Calculated properties

When the reaction O-H* + VOCl3 → O-VOCl2* + HCl (first ligand exchange) on OH-terminated α-cristobalite SiO₂(101), 4.9 single SiOH/nm² (1.63 nm² cell) is calculated with RPBE//r2SCAN+rVV10 (remark: not checked against measurements), the adsorption energy before reaction (negative if bound) is 0.43 eV, the reaction energy (from the separated reactants to the separated products) is 0.19 eV, the reaction energy (from the separated reactants to the separated products, at the best site found) is 0.09 eV, the reaction energy (from the separated reactants to the adsorbed products, before desorption) is 0.15 eV and the desorption energy of the gaseous product is 0.04 eV.
When the etch step (*Si)2SiF2 + HCl(g) → (*Si)SiClF2 + *SiH (HCl breaking the Si-Si back bond; once the site has reacted with 1 F2) on Si(100)-(2×1):F with one F per dimer atom (1.18 nm² cell) is calculated with HSE06-D3(BJ)//r2SCAN+rVV10 with a CCSD(T) cluster correction (remark: not checked against measurements), the adsorption energy before reaction (negative if bound) is -0.18 eV and the reaction energy (from the separated reactants to the product) is -0.75 eV.